Q: What does r2SCAN+rVV10 give for SnAc2I2 (R-3m)?
A: The I quadrupolar coupling magnitude is 55.2 MHz and the max. NQR freq. (I) is 16.6 MHz.

Task: estimate the r2SCAN meta-GGA result for PtZrLi (Cmcm).
Answer: Zr quadrupolar coupling magnitude 18.4 MHz and max. NQR freq. (Zr) 5.04 MHz

Task: estimate the r2SCAN+rVV10 result for Cd2SeS (P-4m2).
Answer: S quadrupolar coupling magnitude 2.32 MHz and max. NQR freq. (S) 1.16 MHz

Task: estimate the r2SCAN meta-GGA result for AlZn2Cu3 (Cmmm).
Answer: Al quadrupolar coupling magnitude 0.762 MHz and max. NQR freq. (Al) 0.218 MHz

Q: What does r2SCAN+rVV10 give for PdSrBa (P3m1)?
A: The Sr quadrupolar coupling magnitude is 4.79 MHz, the max. NQR freq. (Sr) is 0.799 MHz, the Vzz at the Pd nucleus is -0.20 ×10²¹ V/m², the Pd quadrupolar asymmetry parameter ηQ is 0.00, the Pd quadrupolar coupling magnitude is 3.12 MHz and the max. NQR freq. (Pd) is 0.935 MHz.

Task: estimate the r2SCAN+rVV10 result for CsK2Cu3P2 (R-3m).
Answer: K quadrupolar coupling magnitude 1.38 MHz, max. NQR freq. (K) 0.690 MHz, Vzz at the Cu nucleus -10.0 ×10²¹ V/m², Cu quadrupolar asymmetry parameter ηQ 0.02, Cu quadrupolar coupling magnitude 53.3 MHz and max. NQR freq. (Cu) 26.6 MHz

Q: What does r2SCAN meta-GGA give for ScTaB4 (P6/mmm)?
A: The Ta quadrupolar coupling magnitude is 444 MHz, the max. NQR freq. (Ta) is 95.2 MHz, the Vzz at the B nucleus is 0.18 ×10²¹ V/m², the B quadrupolar asymmetry parameter ηQ is 0.00, the B quadrupolar coupling magnitude is 0.179 MHz and the max. NQR freq. (B) is 0.090 MHz.

Q: What does r2SCAN+rVV10 give for HfBaSe2S (P4/mmm)?
A: The S quadrupolar coupling magnitude is 0.781 MHz and the max. NQR freq. (S) is 0.391 MHz.

Task: estimate the r2SCAN meta-GGA result for CrAs (P6_3/mmc).
Answer: As quadrupolar coupling magnitude 24.2 MHz and max. NQR freq. (As) 12.1 MHz

Q: What does r2SCAN meta-GGA give for AlCuPd2Mg2Y3 (Amm2)?
A: The Pd quadrupolar coupling magnitude is 179 MHz, the max. NQR freq. (Pd) is 48.0 MHz, the Vzz at the Cu nucleus is 0.81 ×10²¹ V/m², the Cu quadrupolar asymmetry parameter ηQ is 0.16, the Cu quadrupolar coupling magnitude is 4.33 MHz and the max. NQR freq. (Cu) is 2.17 MHz.

Q: What does r2SCAN meta-GGA give for TaNi6Zn (P4/mmm)?
A: The Zn quadrupolar coupling magnitude is 1.73 MHz and the max. NQR freq. (Zn) is 0.518 MHz.

Task: estimate the r2SCAN+rVV10 result for C10H6Cl6CuN2 (C2/c).
Answer: N quadrupolar coupling magnitude 2.58 MHz and max. NQR freq. (N) 2.10 MHz